1. Sc6HfIn5 [Immm, No. 71]: r2SCAN meta-GGA electrons per atom (filled shells, Sc 3d) 1.8, band centre from the Fermi level (filled shells, Sc 3d) -1.40 eV, electrons per atom (filled shells, Hf 5d) 3.1, band centre from the Fermi level (filled shells, Hf 5d) -1.31 eV, electrons per atom (filled shells, In 5s) 1.2, band centre from the Fermi level (filled shells, In 5s) -5.93 eV
2. Y2CrTcSi2C [Cm, No. 8]: r2SCAN meta-GGA electrons per atom (filled shells, Y 4d) 2.1, electrons per atom (filled shells, Cr 3d) 5.1, band centre from the Fermi level (filled shells, Cr 3d) -2.09 eV, electrons per atom (filled shells, Tc 4d) 6.2, band centre from the Fermi level (filled shells, Tc 4d) -2.73 eV, electrons per atom (filled shells, Si 3p) 3.0